compound; space group; system; functional; formation enthalpy [eV]
orthorhombic V3Rh5 intermetallic; Amm2, #38; neutral Va_Rh (site 1 of 3), Rh-rich limit, 32-atom supercell; MACE-MPA-0 (machine-learned potential); 2.15